First-principles data

Li₅Ca₉(BO₃)₇F₂ (P1, #1) was studied in r²SCAN, static, by perturbation theory, where its largest zero-frequency second-harmonic coefficient d for co-polarized fields equals 0.72 pm/V and its static Kurtz–Perry effective NLO coefficient dKP equals 0.48 pm/V.
Within the static χ⁽²⁾, static, by perturbation theory, Na₃In(PO₄)₂ (P2₁/c, #14) is found to have a largest zero-frequency second-harmonic coefficient d for co-polarized fields of 0.00 pm/V and a static Kurtz–Perry effective NLO coefficient dKP of 0.00 pm/V.
Li₅Ti₃Ge₂B₅O₂₀ (Cmcm, #63) was studied in the static χ⁽²⁾, static, by perturbation theory, where its largest zero-frequency second-harmonic coefficient d for co-polarized fields equals 0.00 pm/V and its static Kurtz–Perry effective NLO coefficient dKP equals 0.00 pm/V.
KF·2H₂O (Pmc2₁, #26) was studied in r²SCAN, static, by perturbation theory, where its largest zero-frequency second-harmonic coefficient d for co-polarized fields equals 0.23 pm/V and its static Kurtz–Perry effective NLO coefficient dKP equals 0.14 pm/V.